First-principles data

DFT (PBEsol) run on Si at the Σ19 (331) symmetric tilt boundary about the [1-10] axis in fcc Al, one impurity atom per 0.87 nm² (remark: the same calculation in r2SCAN missed its lab check) finished: segregation energy from a substitutional site in bulk Al (negative if bound) (most stable site) = -0.26 eV